{"formula": "SrIn2Se4", "sg": "I422", "xc": "BEEF-vdW", "lowest q = 0 optical phonon frequency ν_opt (minus sign if imaginary) [cm^-1]": 34.76}
{"formula": "GeSi6C", "sg": "P3m1, #156", "case": "biaxial ε∥ = +0.5%, (0001) plane", "xc": "PET-MAD-S 1.6 (machine-learned potential)", "lowest q = 0 optical phonon frequency ν_opt (minus sign if imaginary) [cm^-1]": 83.56}
{"formula": "Sn4CO", "sg": "P2/m, #10", "xc": "r2SCAN meta-GGA", "lowest q = 0 optical phonon frequency ν_opt (minus sign if imaginary) [cm^-1]": -176.2}
{"formula": "magnesium niobium oxide (Mg3Nb2O8)", "sg": "R-3m, #166", "xc": "DFT (PBEsol)", "lowest q = 0 optical phonon frequency ν_opt (minus sign if imaginary) [cm^-1]": 133.2, "one-third of the trace of the high-frequency dielectric tensor": 3.596, "directionally averaged long-wavelength refractive index": 1.896, "signed birefringence (nε − nω)": 0.040}
{"formula": "BaSnN2", "sg": "I-42d", "xc": "DFT (PBEsol)", "lowest q = 0 optical phonon frequency ν_opt (minus sign if imaginary) [cm^-1]": 96.47, "one-third of the trace of the high-frequency dielectric tensor": 7.006, "directionally averaged long-wavelength refractive index": 2.647}
{"formula": "TiS", "sg": "P-6m2", "case": "+1.5% shear strain between [1-100] and [0001]", "xc": "DFT-LDA", "lowest q = 0 optical phonon frequency ν_opt (minus sign if imaginary) [cm^-1]": 349.5}
{"formula": "Ta-Co-Al compound Ta2CoAl3", "sg": "R-3m, #166", "xc": "BEEF-vdW", "lowest q = 0 optical phonon frequency ν_opt (minus sign if imaginary) [cm^-1]": 110.1}
{"formula": "calcium lanthanum sulfide (Ca2LaS3)", "sg": "P-3m1, #164", "xc": "PET-OMat-S (machine-learned potential)", "lowest q = 0 optical phonon frequency ν_opt (minus sign if imaginary) [cm^-1]": 101.3}